compound  space group  system  method  remark  result
isolated ZnO(0001) slab of 10 cation planes built from the P6_3mc wurtzite phase  -  2×2 cell, adsorbates: OH⁻ (positive face) and H⁺ (negative face), coverage 2 per 36 Å² on each face  r²SCAN on r²SCAN+rVV10 geometries  not checked against measurements; sensitive to the arrangement of H  vacuum level step across the film (positive-polarization side minus negative-polarization side) -0.06 eV
Ge(111) surface whose outermost atoms are each bonded to one terminal H  -  ordered monolayer of the alkyne C10H18 (Ge-H* + R-C≡CH → Ge-CH=CHR*, R = octyl), 4.81 molecules/nm², 2 per cell  optB88-vdW on rev-vdW-DF2 geometries  not checked against measurements  average reaction energy per adsorbate (uncoated surface and gas as reference, negative = favourable) -2.86 eV
diamond (carbon)  -  Hg on a lattice site, charge 0, spin 1, about C2v symmetry, nucleus: C with 3 C at 1.47 to 1.51 Å and 1 Hg at 1.91 Å, 3.14 Å from the atom with the most spin, mean of 2 alike  r²SCAN on HSE06 geometries  in a test radical the isotropic part was over 25% off the all-electron value  isotropic HFCC for ¹³C 8.61 MHz; b(¹³C) (where A∥ = a + 2b) 8.13 MHz
reaction CH$_3$CH$_2$OH* + I* → CH$_3$CH$_2$O* + HI* on Mo(110) precovered with 5.3 I per nm²  -  surface cell area 1.12 nm²  rev-vdW-DF2  this method missed its lab check on clean surfaces' barriers; the layer rearranges into a higher form than its reference, and a lower one may exist  E$_{act}$ vs. separately adsorbed reactants 1.52 eV; E$_a$ of the reverse step, with the products adsorbed apart as the reference 0.71 eV; change in apparent activation energy relative to the clean surface, both measured from the gas phase 1.32 eV
MgO  Fm-3m  Zr on Mg's site, charge +1, 1 unpaired electron, no free-carrier scattering, 1e20 defects/cm³  r²SCAN + T-matrix and Boltzmann transport  this method missed its lab check on dopants that give free carriers; the defect's scattering is probably a little low; leaves out scattering by the defect's spin or reorientation  mean phonon relaxation rate due to defect scattering at 2 THz 1.1 ns⁻¹; mean phonon relaxation rate due to defect scattering at 3 THz 5.9 ns⁻¹; mean phonon relaxation rate due to defect scattering at 4 THz 30 ns⁻¹; mean phonon relaxation rate due to defect scattering at 6 THz 180 ns⁻¹; mean phonon relaxation rate due to defect scattering at 8 THz 92 ns⁻¹; mean phonon relaxation rate due to defect scattering at 12 THz 170 ns⁻¹
cubic yttria  Ia$\bar{3}$  N incorporated on the O sublattice adjacent to Ge incorporated on the Y sublattice, most stable geometry for each charge state  r²SCAN  its two charges lie on unlike sites or axes; not checked against measurements  (0/2−) CTL above the VBM 3.38 eV; d(E$_T$ − E$_V$)/dp, 0/-2 level 64 meV/GPa; pressure dependence of the (0/-2) level depth below E$_C$, d(E$_C$ − E$_T$)/dP -36 meV/GPa
vacancy-compensated La-doped Pca2₁ HfO$_2$ (La on 6.25% of cation sites, vacancies on 1.56% of O sites) with the dopants filling adjacent cation planes normal to b in turn  -  σ = 0, Hf$_{30}$La$_2$O$_{63}$ simulation cell, monodomain, direction 1 = longest axis, direction 3 = +P defined from the fluorite structure  PBEsol  not checked against measurements  e33 -1.60 C/m2; e31 -1.83 C/m2; e32 -1.46 C/m2; e15 -0.36 C/m2; e24 0.61 C/m2
C on Si's site near the interface of SiO2 on Si0.75Ge0.25(001) strained to Si  -  1.1 Å from interface 1 in a-SiO$_2$, coordinated by 4 O  HSE06  one site in one model  net spin polarization N↑ − N↓ in charge state 0 0.00 μ_B; d$_{min}$ of the C atom (bond to O, q = 0) 1.378 Å; IAO partial charge on C (charge state 0) 0.81 e
gaseous Sb(NHMe)3  -  name: tris(methylamido)antimony  ωB97M-V//ωB97X-D3(BJ)  -  energy change on structural relaxation of the cation after vertical ionization -0.50 eV
rutile titanium dioxide  -  Co incorporated on the Ti sublattice, charge +2, spin 3/2, about Cs symmetry, nucleus: O with 3 Ti at 1.91 to 2.01 Å, 4.36 Å from the atom with the most spin, mean of 2 alike  HSE06  a lower, rearranged state exists  isotropic part of the ¹⁷O hyperfine tensor -1.15 MHz; axial component of the ¹⁷O hyperfine tensor, (A∥ − A$_{iso}$)/2 -1.02 MHz; ¹⁷O quadrupolar coupling constant C$_Q$ 1.73 MHz; EFG asymmetry parameter η 0.87; ∫(ρ↑ − ρ↓) dV over the atom's Voronoi cell 0.015 electrons; net s-electron spin within the atom's projector augmented-wave sphere 0.001 electrons
In diffusion along the coincidence interface of Rh(111) with O-terminated α-quartz SiO2(0001)  -  matched at 13:4 surface cells, rotated by 13.9°, SiO2 strained by -1.5% and -1.5%  RPBE  the same calculation in r2SCAN missed its lab check; an idealized interface  energy of In in the substitutional position above its ground-state configuration there 0.37 eV; relative energy of the substitutional In–vacancy pair on Rh sites, referenced to the most stable In state there 0.00 eV
gaseous In2(C2H6NO)2(Et)4 in the saturated vapor over solid In2(C2H6NO)2(Et)4 (C2H6NO has SMILES NCC[O-])  -  hypothetical molecular crystal isostructural with its aluminum counterpart, space group P21/c, 2 formula units per primitive cell  PBE0-D4//rev-vdW-DF2  the same calculation in rev-vdW-DF2 missed its lab check on differences between like compounds; melting and decomposition are ignored; this method overstates metal-organics' vapor pressures, on average over tenfold  mole fraction in the saturated vapor at a total pressure of 1 Torr 1
ZrSiO$_4$ (zirconium silicate)  I4$_1$/amd  Ta incorporated on the Si sublattice  DD-RSH-CAM  spin-orbit coupling matters here, and is left out; less sure for a partly filled d or f shell; a charge may not be stable; the carriers may be the host's own; this method missed its lab check  (3−/4−) CTL above the VBM 7.58 eV; (3−/4−) CTL below the CBM 0.42 eV
loss of one H atom from adsorbed HCHO to the surface, forming HCO* and H*, on Si-terminated Mo$_5$Si$_3$(110)  -  -  optB88-vdW//rev-vdW-DF2  not checked against measurements  energy change of the surface reaction, each species adsorbed on its own 0.30 eV
Ru$_2$Al$_3$  I4/mmm  Au incorporated on the Al sublattice, most favorable crystallographically distinct site  r²SCAN  not checked against measurements  heat of solution of gold (references: bulk Au and bulk Al) 2.37 eV
restructured a-Si$_3$N$_4$ with NH$_2$ and NH groups after adsorption of 3.4 HF molecules per nm²  -  1.16 nm² surface cell  r²SCAN+rVV10  a rebuilt layer, which a real surface needn't reach; from a provisional projection; one patch of a glass that a learned potential made; the starting surface has a lower form  ICOHP before modification, averaged over the intact back bonds between N and lifted surface Si bound to 1 added F -8.01 eV; ICOHP_avg of retained Si–N back bonds following the modification step (lifted surface Si coordinated by 1 introduced F) -8.13 eV